[hybrid DFT (HSE06)] rhombohedral lanthanum aluminum oxide, O vacancy next to H at an interstitial site: binding energy (positive if they attract) (Fermi level at the valence band's top) = -0.13 eV
[hybrid DFT (HSE06)] diamond-cubic Ge [Fd-3m], Ga on Ge's site next to In on Ge's site: binding energy (positive if they attract) (Ga_Ge(-1) + In_Ge(-1) + 2 h⁺ → Ga_Ge–In_Ge(0)) = -0.07 eV, binding energy (positive if they attract) (Ga_Ge(-1) + In_Ge(-1) + h⁺ → Ga_Ge–In_Ge(-1)) = -0.20 eV, binding energy (positive if they attract) (Ga_Ge(-1) + In_Ge(-1) → Ga_Ge–In_Ge(-2)) = -0.59 eV